Calculated properties

Crystal & Space group & System & Theory & Remark & Result \\
\hline
tetragonal BaCaCu$_4$O$_4$ & I-4m2, No. 119 & - & DFT (LDA) & - & harmonic average of the effective mass of holes over crystal directions 3.274 m_0 \\
orthorhombic Pb$_3$ZrTi$_2$O$_9$ & Pmm2, No. 25 & (010) biaxial strain, ε$_∥$ = +3%, ε$_⊥$ = 0 & GLLB-SC & - & harmonic average of the effective mass of holes over crystal directions 0.689 m_0 \\
ZrGeO4 & I-4m2 & at 6 GPa & DFT-PBE & - & harmonic average of the effective mass of holes over crystal directions 4.589 m_0 \\
Zn2InAl3O8 & R-3m & at 12 GPa & DFT (r2SCAN) & - & harmonic average of the effective mass of holes over crystal directions 1.735 m_0 \\
Ga5P2As2Sb & Cm & -1% biaxial strain in the (001) plane & DFT-PBEsol & doubtful & harmonic average of the effective mass of holes over crystal directions 0.112 m_0 \\
ordered W$_{0.5}$Mo$_{0.5}$S$_2$ & - & two-dimensional structure, biaxial in-plane strain ε = -1% & GFN1-xTB (tight binding) & doubtful & harmonic average of the effective mass of holes over crystal directions 0.841 m_0 \\
orthorhombic CsFeS$_2$ & Immm, No. 71 & +1.5% uniaxial deformation along [010], cell otherwise fixed & DFT (r2SCAN) & - & harmonic average of the effective mass of holes over crystal directions 1.444 m_0; maximum atom-resolved spin moment 3.275 μ_B; total energy per atom referenced to zero strain 0.786 meV per atom; uniaxial stress (tension positive) 0.541 GPa \\
theta-Al2O3 & C2/m & -4.5% biaxial strain in the (001) plane & DFT-PBEsol & doubtful & harmonic average of the effective mass of holes over crystal directions 1.529 m_0; mean in-plane stress (negative in compression) -10.76 GPa \\
rhombohedral YInGa$_2$O$_6$ & R3, No. 146 & - & DFT (LDA) & doubtful & harmonic average of the effective mass of holes over crystal directions 3.008 m_0 \\
trigonal NaBiSeTe & P3m1, No. 156 & - & DFT-PBE & - & harmonic average of the effective mass of holes over crystal directions 0.257 m_0 \\
tetragonal Pb$_2$HfSnO$_6$ & P4/mmm, No. 123 & - & DFT-PBEsol & doubtful & harmonic average of the effective mass of holes over crystal directions 1.661 m_0 \\
Ti2Si3C5 & P3m1 & - & DFT (LDA) & doubtful & harmonic average of the effective mass of holes over crystal directions 2.018 m_0 \\
InSc5N6 & P-3m1 & - & DFT-PBE & - & harmonic average of the effective mass of holes over crystal directions 0.387 m_0 \\
rhombohedral InPO$_3$ & R32, No. 155 & - & DFT (r2SCAN) & - & harmonic average of the effective mass of holes over crystal directions 1.084 m_0 \\
MgAl2SnO6 & P-3m1 & -3% biaxial strain in the (0001) plane & PBE+D3(BJ) & doubtful: the gap is so narrow that the bands may be inverted & harmonic average of the effective mass of holes over crystal directions 1.071 m_0 \\
alpha-CdSO4 & - & - & PW91 & doubtful & harmonic average of the effective mass of holes over crystal directions 6.438 m_0 \\
tetragonal PbSnF$_2$I$_2$ & P4mm, No. 99 & - & DFT (r2SCAN) & - & harmonic average of the effective mass of holes over crystal directions 1.240 m_0 \\
cubic CaRh$_2$O$_4$ & Fd-3m, No. 227 & shear strain of +3% between the [001] and [110] directions & DFT-PBE & doubtful & harmonic average of the effective mass of holes over crystal directions 2.249 m_0 \\
tetragonal La$_2$PbSnO$_6$ & I4/m, No. 87 & - & DFT-PBE & - & harmonic average of the effective mass of holes over crystal directions 0.821 m_0 \\
rutile SnO$_2$ & - & (001) plane strained biaxially by +0.5% & LAK & - & harmonic average of the effective mass of holes over crystal directions 1.511 m_0 \\
orthorhombic ordered Ba$_{0.5}$Ca$_{0.5}$H$_2$ & Pmn2$_1$, No. 31 & - & PBE+D3(BJ) & - & harmonic average of the effective mass of holes over crystal directions 1.195 m_0 \\
tetragonal YTaO$_4$ & P-4m2, No. 115 & - & DFT-PBE & - & harmonic average of the effective mass of holes over crystal directions 1.494 m_0 \\
monoclinic ordered Sn$_{0.25}$Si$_{0.75}$O$_2$ & C2/m, No. 12 & - & GLLB-SC & - & harmonic average of the effective mass of holes over crystal directions 1.515 m_0 \\
3C-AlN & - & (111) plane strained biaxially by -1% & DFT-PBE & doubtful & harmonic average of the effective mass of holes over crystal directions 0.658 m_0 \\
tetragonal Ba$_2$YBiO$_6$ & P4/mmm, No. 123 & - & DFT-PBEsol & doubtful & harmonic average of the effective mass of holes over crystal directions 0.787 m_0 \\
orthorhombic Ca$_3$ZnF$_8$ & Cmmm, No. 65 & (100) biaxial strain, ε$_∥$ = -3.6%, ε$_⊥$ = 0 & DFT-PBEsol & doubtful & harmonic average of the effective mass of holes over crystal directions 4.260 m_0 \\
tetragonal InGa$_2$YN$_4$ & P-42m, No. 111 & - & DFT (r2SCAN) & - & harmonic average of the effective mass of holes over crystal directions 1.568 m_0 \\
InGaAl2O6 (indium gallium aluminum oxide) & Cm & - & GLLB-SC & doubtful & harmonic average of the effective mass of holes over crystal directions 1.481 m_0 \\
tetragonal Ga$_6$P$_5$As & P-4m2, No. 115 & +1% [100] uniaxial strain & DFT-PBEsol & - & harmonic average of the effective mass of holes over crystal directions 0.186 m_0; total energy per atom referenced to zero strain 0.773 meV per atom; uniaxial stress (tension positive) 1.309 GPa \\
monoclinic NaMgBO$_3$ & C2/c, No. 15 & +1% uniaxial deformation along [100], cell otherwise fixed & DFT-PBEsol & doubtful & harmonic average of the effective mass of holes over crystal directions 1.614 m_0 \\
rhombohedral PbSnI$_4$ & R-3m, No. 166 & (0001) biaxial strain, ε$_∥$ = +1.5%, ε$_⊥$ = 0 & rev-vdW-DF2 & doubtful & harmonic average of the effective mass of holes over crystal directions 1.119 m_0 \\
orthorhombic Pb$_3$SnTi$_2$O$_9$ & Pmm2, No. 25 & - & revTPSS & doubtful & harmonic average of the effective mass of holes over crystal directions 0.633 m_0 \\